First-principles data

When the gas-phase dissociation ScCl2(NHtBu)⁺ (rearranged) → ScCl2⁺ + NHtBu is calculated with ωB97M-V//ωB97X-D3(BJ) (remark: not checked against measurements), the ΔE<sub>diss</sub>(0 K) is 3.02 eV.

We ran ωB97M-V//ωB97X-D3(BJ) on the gas-phase dissociation SbH2(OtBu)⁻ → SbH(OtBu)⁻ + H (remark: not checked against measurements) and found that its ΔE<sub>diss</sub>(0 K) is 1.52 eV.